Computed values

ordered Si₀.₅Ge₀.₅C (P3m1), at 8 GPa | HSE06 | theoretical smallest direct gap: 4.300 eV | hole mass (harmonic mean over directions): 0.564 m_e
Ta2Pd3Au4 (C2/m) | HSE06 | volume: 16 Å³ per atom
MnPd₅As (P4/mmm), (001) plane strained biaxially by -2% | v2-sregTM (remark: not the ground state) | density of states within about 0.4 eV of the Fermi level: 0.398 states/eV per atom | largest spin moment on one atom: 4.025 μB
La2Cu2AlInGa4 (Pmm2) | r²SCAN+D4 | density of states within about 0.2 eV of the Fermi level: 0.267 states/eV per atom
ZnHgV₂O₇ (C2/m), C2-type order, 67% pairs of dissimilar atoms | HSE06 (remark: doubtful: it includes the strain energy of another functional's geometry) | energy relative to the C2 order with 100% unlike pairs: 3.244 meV/atom
Mo₃Co₄Sn₂ (P-3m1), shear strain of +2.25% between the [1-100] and [0001] directions | HISS | theoretical band gap: 0.0 eV
Sr₆Pt₂Au (P-31m) | BLYP | formation energy: -0.9 eV per atom
Ca7In3O2 (Cmmm) | r2SCAN | lattice constant a: 4.814 Å | lattice constant b: 23.93 Å | lattice constant c: 4.938 Å | density: 3.836 g/cm³ | mean distance to the nearest neighbour: 2.610 Å
Pb₇Se₃Te₄ (R-3m), R-3m-type order, 29% pairs of dissimilar atoms | r2SCAN | volume: 32 Å³ per atom
ScCo₂Sn (Pm-3m) | SOGGA | theoretical band gap: 0.0 eV
ZrTeSe (P1), P1-type order, 58% pairs of dissimilar atoms | r2SCAN (remark: doubtful: it includes the strain energy of another functional's geometry) | energy relative to the Cm order: -30.80 meV/atom
RhPdAs (P-62m), -1% uniaxial strain parallel to [0001] | r2SCAN | lattice constant a: 6.470 Å | lattice constant c: 3.685 Å | density: 10.60 g/cm³ | mean distance to the nearest neighbour: 2.474 Å | shortest distance from As to its first shell of neighbours: 2.411 Å | longest distance from As to its first shell of neighbours: 2.708 Å
SrCaAu₂Ga₂ (P-3m1) | PBEsol | formation energy: -0.7 eV per atom
Ba₅YO₆ (C2/m) | r2SCAN | theoretical band gap: 0.0 eV
HfTiGa4Al6 (I-42m) | v2-sregTM | density of states within about 0.4 eV of the Fermi level: 0.413 states/eV per atom
BaSrZrMnO₆ (F-43m), 120-degree spiral spin configuration | r2SCAN | magnetic moment: 0.0 μB per atom
Sc₅Ag₄Cd (P4/mmm) | r²SCAN-L | formation energy: -0.2 eV per atom
NpRh₂Ge₂ (I4/mmm), (110) plane strained biaxially by +1.5% | r²SCAN+SOC | density of states within about 0.2 eV of the Fermi level: 0.639 states/eV per atom | largest spin moment on one atom: 3.760 μB | largest orbital moment on one atom, in size: 1.564 μB
Sn₂SiSe₃S (Cm), Cm-type order, 39% pairs of dissimilar atoms | HSE06 (remark: doubtful: it relaxed to a cell whose proportions differ from the given one's by over 8%) | formation energy: -0.4 eV per atom
InS₂ (P-3m1) | PBEsol | bulk modulus: 65 GPa
ordered InTe₀.₅Se₀.₅ (Fmmm) | MACE-MPA-0 (machine-learned potential) | formation energy: -0.4 eV per atom
Fe₂Ni₇ (P-62m) | r2SCAN | density of states within about 0.2 eV of the Fermi level: 0.808 states/eV per atom | spin polarisation near the Fermi level: -65.53 % | largest spin moment on one atom: 2.974 μB
Mn3Pb (P63/mmc), at 2 GPa | MS2 | density of states within about 0.2 eV of the Fermi level: 0.872 states/eV per atom | spin polarisation near the Fermi level: -57.92 % | largest spin moment on one atom: 3.727 μB
Ba₂Zn₇Tl (P-4m2) | vdW-DF-C09 (remark: doubtful: it includes the strain energy of another functional's geometry) | formation energy: -0.1 eV per atom
Pb₃MoO₆ (C2/m), (001) plane strained biaxially by -3% | HSE12s | theoretical smallest direct gap: 2.155 eV | median energy of the optical transitions: 5.872 eV
MnPdSb₄ (P2/m), parallel spin configuration | HSEsol | density of states within about 0.4 eV of the Fermi level: 0.357 states/eV per atom | spin polarisation near the Fermi level: 0.58 % | largest spin moment on one atom: 3.183 μB
NiCO5 (P1), spins up-down-up-down | PBE0 | magnetic moment: 0.0 μB per atom
rocksaline MgWN₂ | MN12-SX | theoretical band gap: 1.7 eV
Rb₂AgRhF₆ (Fm-3m) | PBEsol+DMFT | theoretical band gap: 2.2 eV
Cs₃NbSe₂Te₂ (Fmm2) | r2SCAN | electron effective mass: 1.03 electron masses
Ga₂AlAs₂Sb (P3m1) | PBEsol | bulk modulus: 62 GPa
UIrSi (Pnma), (001) plane strained biaxially by +0.5% | PBEsol | magnetic moment: 0.3 μB per atom